Computed values

trimethyl(pyrrolidino)silane adsorbed on 4H-SiC(0001), with one OH on each top Si atom (coverage 1.02 per nm², intact) was studied in RPBE-D3//r²SCAN+rVV10 (remark: not checked against measurements; an idealized termination), where its binding energy to the surface (negative if bound) equals -0.62 eV. Within RPA@PBEsol//r²SCAN+rVV10, acetic acid adsorbed on amorphous Al2O3 with 7.2 OH per nm² (coverage 0.90 per nm², intact) (remark: not checked against measurements; one small patch, and a learned potential made the glass; the surface is metastable, as it has a lower form) is found to have a binding energy to the surface (negative if bound) of -1.13 eV. InMe3 adsorbed on Si0.5Ge0.5(100)-(2×1), with one H on each dimer atom (coverage 0.82 per nm², intact) was studied in HSE06-D3//r²SCAN+rVV10 (remark: not checked against measurements; one random arrangement of the alloy; at best metastable, as a reacted form is lower in r2SCAN+rVV10), where its binding energy to the surface (negative if bound) equals -0.67 eV. Within HSE06-D3//r²SCAN+rVV10, TaCl5 adsorbed on α-cristobalite SiO2(101) with 4.9 single silanols per nm² (coverage 0.61 per nm², intact) (remark: the same calculation in r2SCAN+rVV10 missed its lab check) is found to have a binding energy to the surface (negative if bound) of -1.23 eV.